Q: What does DFT-PBEsol give for Mg4Hf4Cu3AgZn4 (#215)?
A: The energy of mixing from MgHfCuZn and MgHfAgZn in the F-43m structure is 1.048 meV/atom.